Computed values

Crystal & Symmetry & Case & Functional & Remark & CBM effective mass [m_e] & lab value \\
\hline
C8H6N2O2S4 & P-1 & - & r2SCAN+rVV10 & - & 0.95 & - \\
Cu1 F1 Pb1 Se1 & P4/nmm, No. 129 & - & DFT-LDA & - & 0.27 & - \\
He & Fm$\bar{3}$m, No. 225 & - & HSE06+D3 & doubtful: two programs disagree under rVV10 & 1.12 & - \\
O8 Pb2 Zr3 & C2/m, No. 12 & - & r2SCAN meta-GGA & - & 1.41 & - \\
ordered Bi$_2$S$_{0.5}$Se$_{2.5}$ & C2/m, No. 12 & - & r2SCAN meta-GGA & - & 0.19 & - \\
Al2 N4 Sn1 Zn1 & Pm, No. 6 & - & r2SCAN meta-GGA & - & 0.20 & - \\
ordered Mg$_{0.25}$Cd$_{0.75}$Se$_{0.25}$Te$_{0.75}$ & P3m1, No. 156 & - & DFT (PBEsol) & - & 0.09 & - \\
F6 K1 P1 & R$\bar{3}$, No. 148 & [0001]–[11$\bar{2}$0] shear strain: +1.8% & DFT (PBEsol) & - & 0.62 & - \\
K1 Nb1 S2 & P$\bar{6}$m2, No. 187 & - & r2SCAN meta-GGA & doubtful & 0.92 & - \\
InAl3STe5 & Cm & - & BEEF-vdW & - & 0.43 & - \\
Bi1 Cs4 Cu2 P1 & Amm2, No. 38 & - & DFT-LDA & - & 0.43 & - \\
15R-SiC & R3m, No. 160 & - & BLYP & - & 0.37 & electron mass = 1 m_e (15R) \\